{"formula": "wurtzite aluminum nitride", "case": "S_N–Ti_Al, charge 0, spin 1, about C3v symmetry, nucleus: Al with 4 N at 1.84 to 1.91 Å, 3.19 Å from the atom with the most spin, mean of 6 alike", "xc": "HSE06", "remark": "the isotropic part lacks core polarization", "a_iso(²⁷Al) [MHz]": 2.48, "axial part b of the aluminum-27 hyperfine interaction (A∥ = A_iso + 2b) [MHz]": 0.49}
{"formula": "α-alumina", "case": "Ca_Al–La_Al, charge 0, spin 1/2, about C1 symmetry, nucleus: Al with 6 O at 1.80 to 1.99 Å, 1.96 Å from the atom with the most spin", "xc": "PBEsol on HSE06 geometries", "remark": "the isotropic part lacks core polarization", "a_iso(²⁷Al) [MHz]": -12.5, "axial part b of the aluminum-27 hyperfine interaction (A∥ = A_iso + 2b) [MHz]": 0.62}